Calculated properties

TiNbMo4 intermetallic in F-43m
functional: LDA
volume: 16.2 Å³ per atom